DFT results

DFT (PBE) gives cubic aluminium antimonide(110) (4.4 Å film) an electron affinity of 3.71 eV. When it is measured, the electron affinity is 3.65 eV (single crystal, (110) face, photoelectric threshold minus gap).
DFT-LDA predicts that CuZrSiP(100) [P4/nmm] (7.1 Å film) has a work function of 4.77 eV.
DFT (PBEsol) gives Bi substituting for Ge (4-fold site) in ordered Ge1.5Si1.5N4 [Imm2] (1 in 6) (remark: doubtful) a net spin moment of the cell of 0.248 μB and a largest spin moment on one atom of 0.046 μB.
DFT-LDA gives a sheet of Si3H [P-3m1] (2 layers) a hole mass (harmonic mean over directions) of 0.220 m_e.